Si(OEt)4 adsorbed on a free monolayer of WSe2, molecularly adsorbed at 0.66 per nm²; rev-vdW-DF2//r²SCAN+rVV10 (remark: not checked against measurements); E_ads (negative for stable adsorption) -0.65 eV
Ru (P6_3/mmc, No. 194), defect pair formed by two off-centre F-on-Ru substitutionals, 96-atom supercell, F–F distance 2.22 Å, site separation 2.65 Å, no common host neighbours, both F coordinated by 2 Ru; DFT (r2SCAN); off-center displacement of F (higher of 2 different values) 0.79 Å
α-quartz GeO2 (P3121), Hf on Ge's site next to interstitial H, charge +1; DFT (r2SCAN); Bader partial charge q on one oxygen atom lying 3.4 Å from the defect center -1.25 e; Bader partial charge q on one germanium atom lying 3.5 Å from the defect center 2.51 e; Bader partial charge q on one oxygen atom lying 3.6 Å from the defect center -1.25 e; Bader partial charge q on one germanium atom lying 3.7 Å from the defect center 2.52 e; Bader partial charge q on one oxygen atom lying 3.9 Å from the defect center -1.26 e; Bader partial charge q on one germanium atom lying 4.3 Å from the defect center 2.53 e
Si(100)-(2×1) with the dangling bond of every dimer atom saturated by one F, C atom (in C2H5O; bonded to 2 H, O and C) of reacted Si(OEt)4 (split into C6H15FO3Si (with F from the slab, with no bond to the surface) and C2H5O (on Si)), adsorbate coverage of 0.85 per nm²; PBEsol ΔSCF on r²SCAN+rVV10 geometries (remark: not checked against measurements; other products may be lower); C 1s CLS relative to the free Si(OEt)4 molecule, C bound to 2 H, O and C -0.30 eV